Computed values

We ran DFT-PBE on a substitutional Au dopant (Au<sub>Ag</sub>) in silver (Ag) (Fm-3m) (1 out of 27) (remark: doubtful: it includes the strain energy of another functional's geometry) and found that its substitution energy is -0.16 eV.

When In substituting for Ag in NaAg2 (P6/mmm) (1 in 18) is calculated with PET-OMat-S (machine-learned potential), the substitution energy is -0.29 eV.

We ran DFT-PBE on Te replacing Br (Te<sub>Br</sub>) in lithium bromide (LiBr) (I4/mmm) (biaxial ε<sub>∥</sub> = +2% on (001), doping level 1/16) and found that its substitution energy is 3.25 eV.

When Sc replacing Zr (Sc<sub>Zr</sub>) in hafnium zirconium titanium oxide (Hf<sub>2</sub>ZrTiO<sub>8</sub>) (I-42m) (1 out of 4) is calculated with optB88-vdW (remark: doubtful: it includes the strain energy of another functional's geometry), the substitution energy is 2.39 eV.

When Ta replacing Nb (Ta<sub>Nb</sub>) (site 2 of 3) in WNb<sub>3</sub> intermetallic (Pmmm) (biaxially strained by -0.8% in the (100) plane ({110} in cubic notation), substituted fraction 1/24) is calculated with WC (remark: doubtful: it includes the strain energy of another functional's geometry), the substitution energy is 0.02 eV.

We ran DFT-r2SCAN on Cu replacing Cd (Cu<sub>Cd</sub>) in magnesium cadmium zinc oxide (MgCdZnO<sub>3</sub>) (P2<sub>1</sub>/m) (1 out of 4) and found that its substitution energy is 1.27 eV.

When Ta replacing Hf (Ta<sub>Hf</sub>) in HfNi<sub>3</sub> intermetallic (P6<sub>3</sub>/mmc) (1 out of 6) is calculated with DFT-PBEsol (remark: doubtful: it includes the strain energy of another functional's geometry), the substitution energy is 0.64 eV.

When Sb replacing Ge (Sb<sub>Ge</sub>) in Ge<sub>2</sub>SiC (P-4m2) (1 out of 16) is calculated with DFT-PBEsol, the substitution energy is 1.07 eV.

We ran SevenNet-0 (machine-learned potential) on As replacing S (As<sub>S</sub>) in Li<sub>5</sub>CuO<sub>2</sub>S (P4/mmm) (1 out of 4) and found that its substitution energy is 2.39 eV.

We ran DFT-r2SCAN on Cd replacing Mg (Cd<sub>Mg</sub>) in half-Heusler MgCuSn (1 out of 8) and found that its substitution energy is 0.64 eV.

When Ta replacing Nb (Ta<sub>Nb</sub>) (site 3 of 5) in Nb<sub>5</sub>C<sub>2</sub>N<sub>3</sub> (Cm) (1 out of 15) is calculated with SevenNet-0 (machine-learned potential), the substitution energy is -0.18 eV.

When N substituting for C in HfZrC2 (R-3m) (1 in 14) is calculated with DFT-PBEsol (remark: doubtful), the substitution energy is -2.42 eV.

When Y replacing Lu (Y<sub>Lu</sub>) in fluorite-type lutetium dihydride (1 out of 8) is calculated with DFT-r2SCAN, the substitution energy is -0.08 eV.

We ran DFT-PBEsol on N replacing C (N<sub>C</sub>) (next to 3 Si and 1 Sn) in GeSi<sub>2</sub>C<sub>2</sub>Sn (P3m1) (1 out of 8) and found that its substitution energy is -0.67 eV.

We ran TPSS on As replacing N (As<sub>N</sub>) (site 1 of 3) in gallium aluminum nitride (GaAl<sub>5</sub>N<sub>6</sub>) (P31m) (1 out of 18) (remark: doubtful: it includes the strain energy of another functional's geometry) and found that its substitution energy is 4.79 eV.

We ran DFT-PBEsol on As replacing Se (As<sub>Se</sub>) in Pb<sub>2</sub>SSe (R-3m) (1 out of 7) and found that its substitution energy is 1.28 eV.

When Pb replacing Zr (Pb<sub>Zr</sub>) in hafnium zirconium nitride (HfZr<sub>2</sub>N<sub>3</sub>) (P-3m1) (1 out of 8) is calculated with WC (remark: doubtful: it includes the strain energy of another functional's geometry), the substitution energy is 7.00 eV.

When Zn replacing Al (Zn<sub>Al</sub>) (next to 8 Al and 4 Cu) in Al<sub>2</sub>Cu intermetallic (P2/m) (1 out of 24) is calculated with DFT-PBE (remark: doubtful: it includes the strain energy of another functional's geometry), the substitution energy is -0.08 eV.

We ran DFT-r2SCAN on Sn replacing As (Sn<sub>As</sub>) in Cu<sub>3</sub>AsSe<sub>4</sub> (I-42m) (1 out of 4) (remark: doubtful: it includes the strain energy of another functional's geometry) and found that its substitution energy is -1.21 eV.

When Pb replacing In (Pb<sub>In</sub>) in InGaPSb (P3m1) (1 out of 9) is calculated with DFT-PBEsol, the substitution energy is 0.98 eV.

We ran DFT (LDA) on Bi replacing Mo (Bi<sub>Mo</sub>) (site 2 of 2) in molybdenum mononitride (MoN) (P6<sub>3</sub>/mmc) (1 out of 16) (remark: doubtful: it includes the strain energy of another functional's geometry) and found that its substitution energy is 6.05 eV.

We ran PET-OMat-S (machine-learned potential) on V substituting for S in CsRbSCl6 (F-43m) (1 in 4) and found that its substitution energy is -5.02 eV.

When Ga substituting for Ge (next to 3 Ge and 1 Sn) in SnGe2C (R3m) (1 in 14) is calculated with DFT-PBE (remark: doubtful: it includes the strain energy of another functional's geometry), the substitution energy is 0.09 eV.

When vanadium replacing Si in willemite-II silicon nitride (I-43d) (1 out of 12) is calculated with AM05 (remark: doubtful: it includes the strain energy of another functional's geometry), the substitution energy is 1.67 eV.